Calculated properties

α-quartz GeO2 in P3121, vacancy of O, charge +1, spin 1/2, about C1 symmetry, nucleus: Ge with 4 O at 1.74 to 1.75 Å, 3.18 Å from the atom with the most spin
functional: DD-PBE0 on HSE06 geometries
remark: this charge is never the stable one
nuclear quadrupole coupling constant C_Q of ⁷³Ge: 9.13 MHz
net spin within the atom's Voronoi cell: 0.012 electrons